DFT results

the study of doping limits (r2SCAN, against HSE06's band edges) predicts that SrPr2O4 (Pnma) has a CBM energy minus n-type Fermi-level pinning energy of 0.11 eV and a p-type doping limit relative to the valence band maximum of 1.45 eV.